formula & space group & system & method & result \\
\hline
lutetium gallium aluminum phosphide LuGa3Al2P6 & P3m1 & - & DFT-LDA & ΔH_f -0.51 eV per atom \\
BaSr3Ni4Si4 & I4mm & - & BEEF-vdW & cell volume per atom 24.6 Å³ per atom \\
Y-Co-Ga compound Y3Co2Ga & P4/mmm & biaxially strained by -0.75% in the (001) plane & AM05 & density of electronic states g(E) within roughly 0.2 eV on either side of the Fermi level 0.613 states/eV per atom; spin polarization near E_F 10.37 %; largest atomic spin magnetic moment 0.649 μB \\
BaSr5SSe3Te2 & Cm & - & r2SCAN meta-GGA & crystallographic density D_x 4.545 g cm⁻³; mean NN distance 3.161 angstrom; a-axis lattice constant 19.91 angstrom; b lattice parameter 4.543 angstrom; unit cell dimension c 9.126 angstrom; conventional-cell β 103.3 deg \\
AlB3P4 & Cm & -0.8% biaxial strain in the (010) plane & r2SCAN meta-GGA & cell volume per atom 13.5 Å³ per atom \\
silver aluminum gallium oxide Ag3AlGa2O6 & C2/m & +2% uniaxial deformation along [001], cell otherwise fixed & DD-r2SCANH & calculated E_g 2.64 eV \\
ScRhNi2 & P4/mmm & - & DFT (PBEsol) & lowest zone-centre optic mode frequency (negative when imaginary) 160.7 cm⁻¹ \\
Sc4Ti2MgZnN2 & I4/mmm & - & DFT (PBEsol) & ΔH_f -0.90 eV per atom \\